* tetragonal Ag2 Si1 Te4 Zn1 (space group I$\bar{4}$2m): revTPSS E$_{form}$ -0.05 eV atom⁻¹
* Ti4V4Fe15Si9 (space group R3m): DFT-r2SCAN E$_{form}$ -0.40 eV atom⁻¹
* tetragonal Ge1 Mg4 Ni1 (space group P4/nbm): DFT-PBEsol E$_{form}$ -0.20 eV atom⁻¹
* tetragonal C4 U1 W4 (space group I4/m): DFT-r2SCAN E$_{form}$ -0.16 eV atom⁻¹
* BeB2O4 (space group P21/c): DFT-r2SCAN E$_{form}$ -2.67 eV atom⁻¹
* TaZn3 (space group Pm-3m): revTPSS E$_{form}$ -0.09 eV atom⁻¹
* orthorhombic B1 Ca1 O4 Sc1 (space group Pnma): DFT-r2SCAN E$_{form}$ -3.37 eV atom⁻¹
* monoclinic Ba1 Bi3 (space group C2/m): r2SCAN+rVV10 E$_{form}$ -0.59 eV atom⁻¹
* orthorhombic N4 Ta2 Y1 (space group Cmcm): DFT-r2SCAN E$_{form}$ -1.57 eV atom⁻¹
* cubic Be1 S4 Se4 Ta4 (space group F$\bar{4}$3m): r2SCAN+rVV10 E$_{form}$ -0.99 eV atom⁻¹
* NaTiO2 (space group Fd-3m): DFT-r2SCAN E$_{form}$ -2.67 eV atom⁻¹
* tetragonal Be2 Ge1 S4 (space group P$\bar{4}$2m): DFT-r2SCAN E$_{form}$ -0.81 eV atom⁻¹
* triclinic Ag1 Bi2 I7 (space group P$\bar{1}$): r2SCAN+rVV10 E$_{form}$ -0.42 eV atom⁻¹
* orthorhombic Bi1 Cs3 Sb1 Y1 (space group Pbcm): DFT-r2SCAN E$_{form}$ -0.78 eV atom⁻¹
* cubic N1 Sc3 W1 (space group Pm$\bar{3}$m): DFT-r2SCAN E$_{form}$ -0.48 eV atom⁻¹
* BaPo (space group Fm-3m): DFT-PBEsol E$_{form}$ -1.56 eV atom⁻¹